Simulation summary

r2SCAN+rVV10 gives the reaction O-H* + O-Zr(NEtMe)3* → (O)2Zr(NEtMe)2* + HNEtMe (later ligand exchange; following O-H* + Zr(NEtMe)4 → O-Zr(NEtMe)3* + HNEtMe; the grafted Zr is bonded to one O of the surface) on amorphous SiO2 surface bearing 4.1 OH groups per nm² (A = 1.45 nm² per surface cell) (remark: this method missed its lab check on barriers; may be largely strain; one patch of a glass that a learned potential made) an activation barrier of 0.20 eV, a reverse barrier (from the adsorbed products) of 0.95 eV and an overall barrier (largest rise from any state to a later one, desorption included) of 0.72 eV.

rev-vdW-DF2//r2SCAN+rVV10 gives the etch step (*Si)GeCl3 → *SiCl + GeCl2(g) (GeCl2 leaving; once the site has reacted with 2 Cl2) on Si0.5Ge0.5(100)-(2×1) with its dimer atoms each bearing one Cl (site with one Ge atom initially bonded to three Cl (2.17, 2.17, 2.17 Å) and one Si (2.52 Å), 1.22 nm² surface cell) (remark: r2SCAN+rVV10 missed its lab check on barriers; includes the strain of a crowded layer; one random arrangement of the alloy) an activation barrier (from an intermediate) of 0.19 eV, a reverse barrier (from the adsorbed products) of 0.74 eV and an overall barrier (largest rise from any state to a later one, desorption included) of 0.34 eV.

ωB97M-V//r2SCAN+rVV10 predicts that the reaction NH2* + toluidine → C7H8N* + NH3 (toluidine = p-toluidine) on amorphous Si3N4 film surface with NH2 and NH site densities of 4.3 and 4.3 nm⁻², respectively (A = 1.16 nm² per cell) (remark: r2SCAN+rVV10 missed its lab check on barriers; crowded by its periodic images; its edge-sharing tetrahedra may be unusually reactive; one patch of a glass that a learned potential made; the slab has a lower form) has an activation barrier (from the adsorbed state) of 1.96 eV and a transition-state energy (relative to the separated reactants) of 1.01 eV.

r2SCAN+rVV10 gives the etch step (*Si)2(*SiH)Si(NH2) + HF(g) + H2O(g) → (*Si)2SiF(NH2) + *SiH2 + H2O(g) (HF breaking the Si-Si dimer bond, with H2O as the proton's relay) on (100)-oriented silicon (2×1 surface, 1 NH2 + 1 H on each dimer, all NH2 on one side of the dimer row) (simulation cell of 1.18 nm²) (remark: this method missed its lab check on barriers) an activation barrier (from the adsorbed state) of 1.94 eV, a transition-state energy (relative to the separated reactants) of 0.61 eV and a reverse barrier (from the adsorbed products) of 2.59 eV.

rev-vdW-DF2//r2SCAN+rVV10 predicts that the reaction triazole → C2H2N3* + H* (by N-H scission; triazole = 1,2,4-triazole) on a-HfO2 with an OH site density of 6.7 sites/nm² (A = 1.19 nm² per cell) (remark: r2SCAN+rVV10 missed its lab check on barriers; one patch of a glass that a learned potential made) has an activation barrier (from the adsorbed state) of 0.40 eV and a transition-state energy (relative to the separated reactants) of -0.90 eV.

rev-vdW-DF2//r2SCAN+rVV10 gives the reaction B2H6 → B2H5* + H* on clean Ge(100)-p(2×2) with buckled dimers (A = 1.28 nm² per cell) (remark: r2SCAN+rVV10 missed its lab check on barriers; a lower path may exist; other bonds change too) an activation barrier (from the adsorbed state) of 0.62 eV and a transition-state energy (relative to the separated reactants) of 0.30 eV.

rev-vdW-DF2//r2SCAN+rVV10 predicts that the reaction MoO2Br2 → MoO2Br2* (between the inhibitors) at a full inhibitor layer of aniline (bound by aniline → C6H6N* + ½ H2; 4.5 per nm²) on bare TiN(100) (1.78 nm² cell) (remark: not checked against measurements; its electronic state is in doubt; the top may be a constrained point on the way into the layer) has an activation barrier (from the adsorbed state) of 0.99 eV.

ωB97M-V//r2SCAN+rVV10 gives the reaction Ru(dmbd)(CO)2* + H2 → RuH(CO)2(dmbd·H)* on a-Al2O3 substrate with 7.2 OH per nm² after the Ru(DMBD)(CO)3 precursor has reacted to give surface-bound Ru(DMBD)(CO)2 and free CO (A = 1.11 nm² per cell) (remark: not checked against measurements; a higher saddle may lie on the way; an unconfirmed saddle; one patch of a glass that a learned potential made; the slab has a lower form) an activation barrier (from the adsorbed state) of 1.05 eV and a transition-state energy (relative to the separated reactants) of 0.93 eV.

RPBE//r2SCAN+rVV10 gives the reaction O-ZnEt* + O3 → O-Zn(OOOEt)* (oxidant's insertion; following O-H* + ZnEt2 → O-ZnEt* + C2H6; the grafted Zn is bonded to one O and one OH of the surface) on hydroxylated wurtzite ZnO(0001) with 5.6 bridging OH/nm² (A = 1.08 nm² per surface cell) (remark: not checked against measurements; an electron probably moves on adsorption; its electronic state is in doubt; one determinant describes ozone poorly; the polar slab has an unscreened field; the surface has already gained unpaired spins) an activation barrier (from the adsorbed state) of 0.21 eV.

rev-vdW-DF2//r2SCAN+rVV10 gives the reaction RuCp2 → C10H9Ru* + H* (by C-H scission; RuCp2 = bis(cyclopentadienyl)ruthenium) on bare Cu(111) (0.88 nm² cell) (remark: r2SCAN+rVV10 missed its lab check on barriers) an activation barrier (from the adsorbed state) of 1.03 eV and a transition-state energy (relative to the separated reactants) of 0.47 eV.

RPBE//r2SCAN+rVV10 gives the reaction H2S(g) → SH* + H* (dissociative adsorption) at two atoms of one trimer (bare As and bare As) on clean InAs (111)B substrate with the (2×2) surface structure (A = 1.92 nm² per surface cell) (remark: r2SCAN+rVV10 missed its lab check on barriers) an activation barrier (from the adsorbed state) of 1.39 eV, a transition-state energy (relative to the separated reactants) of 1.55 eV and an overall barrier (largest rise from any state to a later one) of 1.55 eV.